Computed values

4H-carborundum in #186, H–vacancy complex (H$_{i}$–V$_{Si}$), on the hexagonal site of Si, net spin 2 μB at charge -1 and 1 μB at charge -2, in a metastable form at charge -2 by hybrid DFT (HSE06) (remark: the spin is unsure) => mass-weighted displacement ΔQ between the charge states (-1/-2) 0.84 amu^½ Å, largest displacement of an atom between the charge states (-1/-2) 0.06 Å
ferroelectric orthorhombic hafnium dioxide, Sc dopant on a Hf site (Sc$_{Hf}$), net spin 1 μB at charge 0 and 0 μB at charge -1 by HISS (remark: the same atoms are lower as another defect) => mass-weighted displacement ΔQ between the charge states (0/-1) 3.19 amu^½ Å, largest displacement of an atom between the charge states (0/-1) 0.17 Å
hafnium zirconate in #7, Ta dopant on a Hf site (Ta$_{Hf}$), net spin 1 μB at charge -2 and 0 μB at charge -3 by hybrid DFT (HSE06) (remark: one charge is never the lowest (negative U)) => mass-weighted displacement ΔQ between the charge states (-2/-3) 8.42 amu^½ Å, largest displacement of an atom between the charge states (-2/-3) 0.51 Å
diamond cubic Si in Fd-3m, B on Si's site next to Pt on Si's site, net spin 0 μB at charge +1 and 1 μB at charge 0 by DD-r2SCAN => mass-weighted displacement ΔQ between the charge states (+1/0) 1.27 amu^½ Å, largest displacement of an atom between the charge states (+1/0) 0.07 Å
hafnium(IV) silicate in #141, Cu dopant on a Hf site (Cu$_{Hf}$), net spin 4 μB at charge +1 and 3 μB at charge 0 by hybrid DFT (HSE06) (remark: the same atoms are lower as another defect; the spin is unsure) => mass-weighted displacement ΔQ between the charge states (+1/0) 3.32 amu^½ Å, largest displacement of an atom between the charge states (+1/0) 0.28 Å
m-zirconium oxide, Sr dopant on a Zr site (Sr$_{Zr}$), net spin 1 μB at charge -1 and 0 μB at charge -2 by DFT (r2SCAN) (remark: one charge is never the lowest (negative U)) => mass-weighted displacement ΔQ between the charge states (-1/-2) 2.76 amu^½ Å, largest displacement of an atom between the charge states (-1/-2) 0.26 Å
wurtzite gallium mononitride in #186, Sn–Mn complex (Sn$_{Ga}$–Mn$_{Ga}$), net spin 4 μB at charge +1 and 5 μB at charge 0 by HISS => mass-weighted displacement ΔQ between the charge states (+1/0) 1.38 amu^½ Å, largest displacement of an atom between the charge states (+1/0) 0.17 Å
beta-trisilicon tetranitride in #176, Ti–Mg complex (Ti$_{Si}$–Mg$_{Si}$), net spin 0 μB at charge -2 and 1 μB at charge -3 by HISS (remark: the pair isn't bound at some charges) => mass-weighted displacement ΔQ between the charge states (-2/-3) 0.96 amu^½ Å, largest displacement of an atom between the charge states (-2/-3) 0.10 Å